Calculated properties

rev-vdW-DF2 run on elementary step CH3CH2C(O)CCCHCHCH* + * → CH3CH2C(O)CCCHCHC* + H* on Mo(321) (remark: this method missed its lab check) finished: forward activation barrier from the adsorbed reactant = 0.58 eV
r²SCAN+rVV10//rev-vdW-DF2 run on the reaction CHCH2CH2C* → CCH2CH2C* + H* on Ru(0001) (remark: the same calculation in rev-vdW-DF2 missed its lab check) finished: forward activation barrier from the adsorbed reactant = 0.11 eV